[GGA-PBEsol] B4CoMn [Pmm2]: electronic DOS in a window of about ±0.4 eV centered on the Fermi energy = 0.301 states/eV per atom
[optB88-vdW] C40 NbSi2, As on the Si site, As doping level: 5.56%: electronic DOS in a window of about ±0.4 eV centered on the Fermi energy = 0.329 states/eV per atom
[GGA-PBE] K8SbP5 [Amm2]: electronic DOS in a window of about ±0.4 eV centered on the Fermi energy = 0.251 states/eV per atom, mixing energy relative to K4Sb3 and K4P3 in the Cmcm structure = 24.11 meV atom⁻¹
[GGA-PBEsol] infinite-layer CaCuO2, neutral vacant O site, 32 atoms/cell: electronic DOS in a window of about ±0.4 eV centered on the Fermi energy = 0.173 states/eV per atom
[LDA] AsGePZn [R3m], Ga on the Zn site, site fraction 1/7: electronic DOS in a window of about ±0.4 eV centered on the Fermi energy = 0.226 states/eV per atom
[LDA] Mg5In2 [C2/m], Ga substituting for In (site 2 of 2), 25% Ga: electronic DOS in a window of about ±0.4 eV centered on the Fermi energy = 0.375 states/eV per atom
[GGA-PBE] NW [P6_3mc], neutral B interstitial defect, 36 atoms/cell: electronic DOS in a window of about ±0.4 eV centered on the Fermi energy = 0.568 states/eV per atom
[GGA-PBEsol] C6Y [P6_3/mmc], neutral vacant Y site, 42 atoms/cell: electronic DOS in a window of about ±0.4 eV centered on the Fermi energy = 0.209 states/eV per atom
[GGA-PBE] TiHfCN [R3m], Zr substituting for Hf (next to 6 N), 25% Zr: electronic DOS in a window of about ±0.4 eV centered on the Fermi energy = 0.275 states/eV per atom
[LDA] MoS2Se2Ta [P-6m2], Cl on the S site, site fraction 1/8: electronic DOS in a window of about ±0.4 eV centered on the Fermi energy = 0.294 states/eV per atom
[r²SCAN] B6Y [Pm-3m], C on the B site, C doping level: 8.33%: electronic DOS in a window of about ±0.4 eV centered on the Fermi energy = 0.163 states/eV per atom
[LDA] Co3NiSi8 [Cmmm], Fe on the Co site (site 1 of 2), site fraction 1/6: electronic DOS in a window of about ±0.4 eV centered on the Fermi energy = 0.324 states/eV per atom
[WC] Al23Nb4W4Zn [I4/mmm]: electronic DOS in a window of about ±0.4 eV centered on the Fermi energy = 0.352 states/eV per atom
[rev-vdW-DF2] MoN4NbTi2 [P-3m1], neutral antisite Mo on the Nb sublattice, 32 atoms/cell: electronic DOS in a window of about ±0.4 eV centered on the Fermi energy = 0.582 states/eV per atom
[WC] Zr4Co2FeNiIn2 [Amm2]: electronic DOS in a window of about ±0.4 eV centered on the Fermi energy = 0.901 states/eV per atom
[GGA-PBEsol] CN2Nb2Ta [P-6m2], vanadium on the Nb site, site fraction 1/8: electronic DOS in a window of about ±0.4 eV centered on the Fermi energy = 0.404 states/eV per atom